{"formula": "monoclinic CsNaHgS₂", "sg": "C2/m", "case": "neutral H at an interstitial site, 30-atom simulation cell, with respect to the elemental phases", "xc": "DFT (PBEsol)", "E_f [eV]": 1.24}
{"formula": "rhombohedral SnSTe", "sg": "R3m", "case": "neutral Sn on the Te site (3-fold site), 24-atom simulation cell, with respect to the elemental phases", "xc": "r2SCAN meta-GGA", "E_f [eV]": 0.28}
{"formula": "In2Ga2Se3Te", "sg": "Pm", "case": "neutral Se vacancy (site 2 of 6), 32-atom cell, from the pure elements", "xc": "r²SCAN+D3(BJ)", "E_f [eV]": 2.67}
{"formula": "tetragonal TaNbPt₁₄", "sg": "P4/mmm", "case": "neutral vacant Pt site (site 5 of 5), 32-atom simulation cell, with respect to the elemental phases", "xc": "OFR2", "remark": "doubtful: it includes the strain energy of another functional's geometry", "E_f [eV]": 1.60}
{"formula": "orthorhombic Hf₄Nb₂TiC₇", "sg": "Imm2", "case": "neutral vacant Hf site (site 1 of 4), 28-atom simulation cell, with respect to the elemental phases", "xc": "DFT (PBEsol)", "E_f [eV]": 8.07}
{"formula": "Heusler NbCo2Al", "sg": "Fm-3m", "case": "neutral Al-on-Nb antisite, 32-atom cell, from the pure elements", "xc": "DFT (PBEsol)", "E_f [eV]": -0.40}
{"formula": "monoclinic In₂Al₂N₃P", "sg": "Pm", "case": "neutral vacant Al site (next to 3 N and 1 P), 32-atom simulation cell, with respect to the elemental phases", "xc": "vdW-DF", "remark": "doubtful: it includes the strain energy of another functional's geometry", "E_f [eV]": 2.38}
{"formula": "hexagonal ZrPd₂Sb", "sg": "P6₃/mmc", "case": "neutral Sb on the Pd site, 32-atom simulation cell, with respect to the elemental phases", "xc": "PET-OMat-S (machine-learned potential)", "E_f [eV]": 2.43}
{"formula": "YHf5N6", "sg": "C2/m", "case": "neutral Hf vacancy (site 1 of 3), 36-atom cell, from the pure elements", "xc": "r²SCAN+SOC", "remark": "doubtful: it includes the strain energy of another functional's geometry", "E_f [eV]": 1.63}
{"formula": "hexagonal Nb₄B₂SnP", "sg": "P-6m2", "case": "neutral Sn self-interstitial, 32-atom simulation cell, with respect to the elemental phases", "xc": "r2SCAN meta-GGA", "E_f [eV]": 7.19}
{"formula": "trigonal TiMo₃C₂N₂", "sg": "P3m1", "case": "neutral vacant N site (next to 6 Mo), 32-atom simulation cell, with respect to the elemental phases", "xc": "DFT (PBEsol)", "E_f [eV]": 2.77}
{"formula": "triclinic Zn₄STe₃", "sg": "P1", "case": "neutral vacant Te site (site 1 of 3), 32-atom simulation cell, with respect to the elemental phases", "xc": "r²SCAN+D3(BJ)", "E_f [eV]": 3.22}
{"formula": "triclinic MgCd₄S₃Se₂", "sg": "P1", "case": "neutral vacant Cd site (site 3 of 4), 30-atom simulation cell, with respect to the elemental phases", "xc": "r²SCAN+D3(BJ)", "remark": "doubtful: it includes the strain energy of another functional's geometry", "E_f [eV]": 4.33}
{"formula": "monoclinic YSc₄In₃N₈", "sg": "Pm", "case": "neutral Y on the In site (site 2 of 3), 32-atom simulation cell, with respect to the elemental phases", "xc": "vdW-DF3-opt2", "remark": "doubtful: it includes the strain energy of another functional's geometry", "E_f [eV]": -4.22}
{"formula": "TaOCl2Br", "sg": "C2/m", "case": "neutral Br vacancy, 30-atom cell, from the pure elements", "xc": "r²SCAN+rVV10", "E_f [eV]": 2.69}
{"formula": "Sr2NiGe", "sg": "R3m", "case": "neutral Sr vacancy (site 1 of 2), 28-atom cell, from the pure elements", "xc": "r²SCAN+rVV10", "E_f [eV]": 2.40}